rutile TiO2 (P42/mnm), -3% biaxial strain in the (001) plane by DFT (PBEsol) -> orientationally averaged effective hole mass (harmonic average) 1.745 m_0, total energy per atom referenced to zero strain 23.83 meV atom⁻¹, mean in-plane stress (negative in compression) -12.17 GPa [expt.: unstrained TiO2 (anatase, I41/amd): hole mass = 0.8 m_e]
SbNbC₂, freestanding sheet, +1.2% uniaxial strain in its plane, at right angles to a shortest lattice vector by DFT (PBEsol) -> orientationally averaged effective hole mass (harmonic average) 0.678 m_0, total energy per atom referenced to zero strain 1.394 meV atom⁻¹, uniaxial stress (tension positive) 1.570 N/m
Ga4Se3S (P3m1) by PBE+D3(BJ) -> orientationally averaged effective hole mass (harmonic average) 0.263 m_0
Sn₃Ge₄SeTe₆ (Cm, No. 8) by TASK -> orientationally averaged effective hole mass (harmonic average) 0.201 m_0
NaCuH₂S₂ (Pccm, No. 49), +0.5% biaxial strain in the (010) plane by DFT (PBE) (remark: doubtful) -> orientationally averaged effective hole mass (harmonic average) 1.581 m_0
matlockite (PbFCl) (P4/nmm, No. 129) by DFT (PBE) (remark: doubtful) -> orientationally averaged effective hole mass (harmonic average) 1.584 m_0
ordered MoS₀.₂₅Se₁.₇₅ (Cm, No. 8), +0.8% uniaxial strain along [010] by DFT (LDA) -> orientationally averaged effective hole mass (harmonic average) 0.828 m_0
cubic BaTiO₃ by mBJ (remark: doubtful) -> orientationally averaged effective hole mass (harmonic average) 1.329 m_0
MgZn₅O₆ (P3m1, No. 156), -3% uniaxial strain along [1-100] by DFT (PBEsol) -> orientationally averaged effective hole mass (harmonic average) 0.580 m_0, total energy per atom referenced to zero strain 3.991 meV atom⁻¹, tension-positive uniaxial stress -3.350 GPa
LuAgPF (R3m, No. 160) by MS2 (remark: doubtful) -> orientationally averaged effective hole mass (harmonic average) 0.285 m_0
ordered Ge₀.₂₅Sn₀.₇₅O₂ (P2/m, No. 10) by PBEsol+U -> orientationally averaged effective hole mass (harmonic average) 1.409 m_0
In₂O₃ (P3₁21, No. 152), +1% biaxial strain in the (11-20) plane, other dimensions held by RPBE (remark: doubtful) -> orientationally averaged effective hole mass (harmonic average) 2.027 m_0
ScBi2AlO6 (R3) by DFT (PBE) (remark: doubtful) -> orientationally averaged effective hole mass (harmonic average) 1.918 m_0
ordered GaSe₀.₅S₀.₅ (P6̄m2, No. 187), -1% uniaxial strain along [1-100] by GLLB-SC -> orientationally averaged effective hole mass (harmonic average) 0.373 m_0
KLaZr₂O₆ (Amm2, No. 38) by DFT (PBEsol) -> orientationally averaged effective hole mass (harmonic average) 1.387 m_0
Na2PtO2 (Immm) by DFT (PBE) (remark: doubtful) -> orientationally averaged effective hole mass (harmonic average) 2.347 m_0
Sr₂Ca₂As₂O (Cmm2, No. 35), -2% biaxial strain in the (100) plane by DFT (PBEsol) -> orientationally averaged effective hole mass (harmonic average) 0.453 m_0, total energy per atom referenced to zero strain 7.538 meV atom⁻¹, mean in-plane stress (negative in compression) -2.482 GPa
Ca₂MgZn₃O₆ (R3, No. 146), -2% biaxial strain in the (0001) plane by DFT (PBE) -> orientationally averaged effective hole mass (harmonic average) 2.003 m_0, total energy per atom referenced to zero strain 5.078 meV atom⁻¹, mean in-plane stress (negative in compression) -2.889 GPa
ordered AlAs₀.₅Sb₀.₅ (R3m, No. 160) by DFT (r2SCAN) -> orientationally averaged effective hole mass (harmonic average) 0.224 m_0
Mo4SeTe7 (P3m1), +0.5% biaxial strain in the (0001) plane by DFT (PBE) -> orientationally averaged effective hole mass (harmonic average) 1.432 m_0
TaSbO₅ (Pm, No. 6) by DFT (r2SCAN) -> orientationally averaged effective hole mass (harmonic average) 2.081 m_0
Sr₂HfTiO₆ (Pmm2, No. 25), +3% biaxial strain in the (001) plane by DFT (PBEsol) (remark: doubtful) -> orientationally averaged effective hole mass (harmonic average) 1.452 m_0
Al2PAs (Cm), +1.6% biaxial strain in the (001) plane by DFT (LDA) -> orientationally averaged effective hole mass (harmonic average) 0.271 m_0
KNbO3 (P4mm), -1.5% uniaxial strain along [110] by DFT (PBEsol) (remark: doubtful) -> orientationally averaged effective hole mass (harmonic average) 1.464 m_0